Compound  Symmetry  Case  Method  Remark  Result
MoWO₆  P2₁/c  Cu interstitial (Cuᵢ)  r2SCAN  -  partial atomic volume of a single added Cu atom -15.6 Å3; ΔM_tot of the cell on adding one Cu atom 0.00 μB
SnCd₁₄Se₁₆  Cm  Cu interstitial (Cuᵢ)  r²SCAN+rVV10  -  partial atomic volume of a single added Cu atom 19.5 Å3; ΔM_tot of the cell on adding one Cu atom 0.00 μB
Sc3AlTe4Se2  I41/amd  interstitial Cu  r²SCAN+rVV10  in a cell of 40 atoms  partial atomic volume of a single added Cu atom 7.2 Å3
Hg₂GeTe₂Se₂  C2  Cu interstitial (Cuᵢ)  r²SCAN+rVV10  in a cell of 14 atoms  partial atomic volume of a single added Cu atom 18.2 Å3
Mo₃WV₄O₂₂  Cc  Cu interstitial (Cuᵢ)  r2SCAN  -  partial atomic volume of a single added Cu atom 18.8 Å3; ΔM_tot of the cell on adding one Cu atom 1.1 μB
Sn₃Mg₂Se₇S  P2₁3  Cu interstitial (Cuᵢ)  r²SCAN+rVV10  -  partial atomic volume of a single added Cu atom 7.0 Å3; ΔM_tot of the cell on adding one Cu atom 0.00 μB
V2Mo3O14  P21/m  interstitial Cu  r2SCAN  -  partial atomic volume of a single added Cu atom -8.9 Å3; ΔM_tot of the cell on adding one Cu atom 1.01 μB
SnIn₄S₈  R3m  Cu interstitial (Cuᵢ)  r²SCAN+rVV10  -  partial atomic volume of a single added Cu atom 7.9 Å3; ΔM_tot of the cell on adding one Cu atom 0.00 μB